| compound | space group | system | theory | remark | result |
|---|---|---|---|---|---|
| W4S2Se3Te3 | P3m1 | - | optB88-vdW | doubtful: it includes the strain energy of another functional's geometry | ΔE$_f$ -0.37 eV per atom |
| SnSiGe$_2$O$_8$ | P-1 | - | MACE-MPA-0 (machine-learned potential) | - | average volume per atom 9.9 Å³ per atom |
| InAuSb$_2$ | P-4m2 | - | DFT (r2SCAN) | - | θ$_D$ from elastic constants 113.1 K |
| BiSb3Se2Te4 | R3m | +1% biaxial strain in the (0001) plane | PBE+D3(BJ) | - | strain component in the direction normal to (0001) -1.129 % |
| NbWGe$_2$Si$_2$ | Cm | under biaxial strain of +1% in the (001) plane | DFT-PBEsol | - | average volume per atom 14.8 Å³ per atom |
| ZrSiC2 | P63mc | - | PET-OMat-S (machine-learned potential) | - | G$_H$ 52.95 GPa; E$_{Hill}$ 142.4 GPa; elastic stiffness c11 249.1 GPa; elastic stiffness c12 97.74 GPa; elastic stiffness c13 90.40 GPa; elastic stiffness c33 325.9 GPa |
| Co$_4$Hf$_4$Si$_7$ | I4/mmm | under biaxial strain of +1% in the (001) plane | DFT-PBE | - | electronic density of states near the Fermi level (within about 0.4 eV) 0.467 states/eV per atom; E$_{strained}$ − E$_{unstrained}$ 3.534 meV per atom; ⟨σ$_∥$⟩ (tension positive) 4.149 GPa |
| ZrCl4 | P2/c | +3.6% shear strain between [001] and [010] | hybrid DFT (HSE06) | - | calculated band-gap energy 4.84 eV |
| BaGa$_2$B$_2$ | I4/mmm | - | DFT-PBEsol | - | electronic density of states near the Fermi level (within about 0.2 eV) 0.458 states/eV per atom |
| PbGe$_5$C$_6$ | P3m1 | - | PBE0@PBE | - | calculated direct gap E$_g$,dir 2.669 eV |
| Hf$_3$S$_4$Se$_2$ | P-3m1 | - | hybrid DFT (HSE06) | - | calculated band-gap energy 0.78 eV |
| V4C3N | Pm-3m | - | PET-OMat-S (machine-learned potential) | - | lowest ω$_{opt}$(Γ) (< 0 if imaginary) 125.6 cm^-1 |
| Mg$_3$CdGe$_4$O$_8$ | Pm | - | hybrid DFT (HSE06) | - | calculated band-gap energy 2.38 eV |
| Ag$_2$Ni$_3$Sn$_2$ | Cm | under biaxial strain of -4.5% in the (010) plane | DFT-PBEsol | - | average volume per atom 15.6 Å³ per atom |
| ordered Ge$_{0.5}$Si$_{0.5}$O$_2$ | P321 | under 6 GPa | DFT (r2SCAN) | - | volume strain ε$_V$ -10.87 % |
| gamma-CuTi-type ZrAg | - | - | PET-OMat-S (machine-learned potential) | - | ΔE$_f$ -0.14 eV per atom |